Crystal & Space group & System & Functional & Remark & Result \\
\hline
β-phase Si$_{3}$N$_{4}$ (0001) surface with areal densities of 6.0 NH$_{2}$/nm² and 6.0 NH/nm² & - & band of the rock of NH2 bonded to Hf and Si (mixed with the twist of NH2 bonded to Hf and Si; one mode per cell) at the reacting site after the step N-H* + HfCl4 → N-HfCl3* + HCl, 1.5 nm² surface cell & PBEsol & not checked against measurements; the product may have lower forms; rough, from few k-points & infrared band strength per cell, summed over the two in-plane axes 190 km/mol \\
gaseous Co(CO)(NO)(NMe3) & - & name: carbonyl(nitrosyl)(trimethylamine)cobalt & binary-encounter-Bethe (BEB) theory on G0W0 levels//ωB97X-D3(BJ) & not checked against measurements; spin-contaminated & Maxwellian EII rate coefficient at kT_e = 2 eV 9.3e-16 m³/s; Maxwellian EII rate coefficient at kT_e = 3 eV 5.3e-15 m³/s; Maxwellian EII rate coefficient at kT_e = 5 eV 2.8e-14 m³/s; Maxwellian EII rate coefficient at kT_e = 10 eV 1.4e-13 m³/s \\
clean m-HfO$_{2}$(-111) & - & one impact of a neutral 5 eV H atom, at normal incidence, lateral offsets 0.80 Å from O (1.2 Å down from the top) and 1.59 Å from Hf (1.2 Å down from the top), surface at 0 K, at F$_{max}$ on the projectile & r2SCAN & not checked against measurements; one trajectory, not a mean & system potential energy measured from that of the unperturbed target and the free projectile 4.12 eV \\
substrate-free Hf$_{0.5}$Zr$_{0.5}$O$_{2}$ film with a thickness of 6 cation layers, cut parallel to the (001) plane of the polar Pca21 crystal & - & polar axis c, Hf and Zr in alternating planes, 1×2 cell, with 2 OH⁻ on the positive face and 2 H⁺ on the negative face, doped with 2 Ga for Hf and 1 O vacancy per 53 Å² cell, dopants in the outermost cation layer at the negative face & LDA on r²SCAN+rVV10 geometries & the same calculation in r2SCAN+rVV10 missed its lab check; includes a lasting rearrangement of the host; the doped film is only metastable with the dopants in the middle; includes a lasting rearrangement of the host with the dopants in the middle; includes a rearrangement of a face with the dopants in the middle & E(Ga at site) − E(Ga at mid-film), negative if favorable -0.887 eV per Ga \\
3C-carborundum & F-43m, #216 & Mn$_\text{Si}$ center, 3C polytype, charge -1, spin 2, about Cs symmetry, nucleus: Mn with 4 C at 2.01 to 2.02 Å, part of the defect and with the most spin & PBEsol on HSE06 geometries & transition-metal guests' couplings missed their lab check; the orbital term is left out, and may be large & isotropic hyperfine constant a of ⁵⁵Mn -52.7 MHz; dipolar part T of the ⁵⁵Mn hyperfine interaction (A∥ = a$_{iso}$ + 2T) 2.14 MHz \\
rutile titanium(IV) oxide & - & Pd$_\text{Ti}$ center, charge -2, spin 1, about D2h symmetry, nucleus: Ti with 6 O at 1.86 to 2.03 Å, 3.53 Å from the atom with the most spin, mean of 4 alike & PBEsol on HSE06 geometries & hardly checked against measurements for such a metal; much of the isotropic part may be the PAW potential's error; the orbital term is left out, and may be large & ⁴⁷Ti isotropic hyperfine coupling constant 0.75 MHz \\
a-InGaO (In:Ga = 1:5) & - & O atom (bonded to 2 In and 1 Ga; 3.04 Å from the defect) at an O vacancy (charge 0; the missing O was bonded to 1 In and 2 Ga; nearest metals Ga at 1.5 Å, In at 1.8 Å, Ga at 2.3 Å, Ga at 3.2 Å and Ga at 3.4 Å) & HSE06 on r²SCAN geometries & such values missed their lab check; a learned potential made the glass & NQCC C_Q for ¹⁷O 4.44 MHz \\
amorphous In-Ga-Zn oxide (In:Ga:Zn = 4:1:1) & - & In atom (bonded to 5 O; 3.36 Å from the defect) at an O vacancy holding two H (charge 0; as two H on metals; the missing O was bonded to 4 In; nearest metals In at 2.1 Å, In at 2.2 Å, In at 2.3 Å, In at 2.4 Å and Ga at 3.2 Å) & LAK on r²SCAN geometries & such values missed their lab check, which had only other elements; a learned potential made the glass & ¹¹⁵In NMR quadrupolar coupling parameter C_Q 286 MHz \\